According to PBEsol, diffusion of the Mo self-interstitial along the (103)[010] symmetric tilt grain boundary in C11b MoSi2 (remark: not checked against measurements) has a segregation energy from the same defect in bulk MoSi2 (negative if bound) of -2.17 eV.